First-principles data

r2SCAN run on 12.7° [110] (-6 6 7)/(-7 7 5) asymmetric tilt grain boundary in CsCl-type NiAl finished: largest interstitial site radius, center to nearest nucleus = 1.94 Å